{"compound": "1T'-TaTe₂", "system": "-1.5% equibiaxial strain in (001)", "method": "r2SCAN+D3(BJ)", "density of electronic states g(E) within roughly 0.2 eV on either side of the Fermi level [states/eV per atom]": 0.333, "E_strained − E_unstrained [meV atom⁻¹]": 3.915, "average in-plane stress (σxx + σyy)/2 (tensile > 0) [GPa]": -1.619}
{"compound": "VTiSi₄", "space_group": "Amm2", "system": "+3% axial strain in the [001] direction", "method": "PBE", "density of electronic states g(E) within roughly 0.2 eV on either side of the Fermi level [states/eV per atom]": 0.538, "E_strained − E_unstrained [meV atom⁻¹]": 5.053, "tension-positive uniaxial stress [GPa]": 4.123}
{"compound": "FeSi", "space_group": "P2₁3", "system": "constrained to the OsSi lattice", "method": "revPBE", "density of electronic states g(E) within roughly 0.2 eV on either side of the Fermi level [states/eV per atom]": 0.917, "spin polarization near the Fermi level [%]": -73.83, "highest spin magnetic moment among all atomic sites [Bohr magnetons]": 1.257}
{"compound": "δ2-MoN", "system": "+2% equibiaxial strain in (0001)", "method": "PBEsol", "density of electronic states g(E) within roughly 0.2 eV on either side of the Fermi level [states/eV per atom]": 0.475, "mean magnitude of the group velocity on the Fermi surface [10⁵ m/s]": 6.849, "E_strained − E_unstrained [meV atom⁻¹]": 16.19, "average in-plane stress (σxx + σyy)/2 (tensile > 0) [GPa]": 12.88}
{"compound": "AlGa₃", "space_group": "I4/mmm", "system": "under 4 GPa pressure", "method": "PBEsol", "density of electronic states g(E) within roughly 0.2 eV on either side of the Fermi level [states/eV per atom]": 0.403, "mean magnitude of the group velocity on the Fermi surface [10⁵ m/s]": 14.42}
{"compound": "SnGe", "space_group": "R-3m", "method": "PBE", "density of electronic states g(E) within roughly 0.2 eV on either side of the Fermi level [states/eV per atom]": 0.191}
{"compound": "Sn₂GeSi", "space_group": "Pmm2", "method": "PBEsol", "density of electronic states g(E) within roughly 0.2 eV on either side of the Fermi level [states/eV per atom]": 0.056}
{"compound": "PtPdMn4", "space_group": "R-3m", "method": "PBE", "remark": "not the ground state", "density of electronic states g(E) within roughly 0.2 eV on either side of the Fermi level [states/eV per atom]": 0.829, "spin polarization near the Fermi level [%]": -59.21, "highest spin magnetic moment among all atomic sites [Bohr magnetons]": 3.833}
{"compound": "WNbS₂Se₂", "space_group": "P3m1", "method": "r2SCAN+rVV10", "density of electronic states g(E) within roughly 0.2 eV on either side of the Fermi level [states/eV per atom]": 0.447}
{"compound": "B2 AgMg", "method": "PBEsol", "density of electronic states g(E) within roughly 0.2 eV on either side of the Fermi level [states/eV per atom]": 0.280, "mean magnitude of the group velocity on the Fermi surface [10⁵ m/s]": 12.72, "GH [GPa]": 31.96, "Hill-averaged Young's modulus [GPa]": 83.67, "c11 [GPa]": 91.08, "c12 [GPa]": 63.89, "expt.": "C11 = 84 GPa (B2, single crystal, 298 K), C12 = 57.65 GPa (beta', single crystal, 200 K)"}
{"compound": "SnGe₂", "space_group": "C2/m", "system": "(001) biaxial strain, ε∥ = +3%, ε⊥ = 0", "method": "PBEsol", "density of electronic states g(E) within roughly 0.2 eV on either side of the Fermi level [states/eV per atom]": 0.075, "E_strained − E_unstrained [meV atom⁻¹]": 18.04, "average in-plane stress (σxx + σyy)/2 (tensile > 0) [GPa]": 3.485}
{"compound": "SnSiC₂", "space_group": "Pmm2", "method": "PBEsol", "density of electronic states g(E) within roughly 0.2 eV on either side of the Fermi level [states/eV per atom]": 0.333, "mean magnitude of the group velocity on the Fermi surface [10⁵ m/s]": 6.314}